Computed values

Task: estimate the r2SCAN result for a S–H defect pair (S_O–H_i) in monoclinic HfO2 [P2_1/c] (q = +1, 3-fold coordinated O site, host O–Hf bond lengths 2.04–2.14 Å).
Answer: Bader charge on a single Hf atom at 4.2 Å from the defect centre 2.56 e, Bader charge on a single O atom at 4.4 Å from the defect centre -1.34 e, Bader charge on a single Hf atom at 4.4 Å from the defect centre 2.64 e and Bader charge on a single O atom at 6.1 Å from the defect centre -1.33 e